| Compound | Space group | Functional | Remark | Formation energy [eV/atom] |
|---|---|---|---|---|
| HgMg4SSe4 | R3m | LDA | doubtful: it includes the strain energy of another functional's geometry | -1.06 |
| SnB2TiS6 | R-3 | GGA-PBEsol | - | -0.60 |
| Cu2Au5Hg | I4/mmm, tetragonal | r²SCAN | - | 0.02 |
| Cu4BP | P4/mmm, tetragonal | HSE | doubtful: it includes the strain energy of another functional's geometry | 0.24 |
| Na7SbO6 | R3, rhombohedral | LDA | doubtful: it includes the strain energy of another functional's geometry | -1.67 |
| ZnSc2GeO6 | R-3, rhombohedral | MS1 | - | -2.57 |
| Ge2Bi2S2Te3 | R3m, rhombohedral | r²SCAN+rVV10 | - | -0.17 |
| SnZnMgO4 | Imma, orthorhombic | MACE-MPA-0+D3(BJ) (machine-learned potential) | - | -2.14 |
| AlGaIn3P5 | Cm, monoclinic | vdW-DF3-opt2 | doubtful: it includes the strain energy of another functional's geometry | -0.31 |
| Hg2LiNaI6 | Cm, monoclinic | r²SCAN+SOC | - | -0.91 |
| SnPb5S4Se2 | P-3m1, trigonal | PET-OMAD-S (machine-learned potential) | - | -0.53 |
| WLiCs2F6 | Fm-3m, cubic | r²SCAN+D3(BJ)+SOC | - | -2.62 |
| Ga4AlN2As3 | R3m | HSE | doubtful: it includes the strain energy of another functional's geometry | -0.22 |
| PtRh2LaB | P4/mmm, tetragonal | GGA-PBEsol | - | -0.74 |
| NbGaSr2O6 | I4/m, tetragonal | LDA | - | -3.14 |
| AlYSi | P4/nmm, tetragonal | rev-vdW-DF2 | - | -0.55 |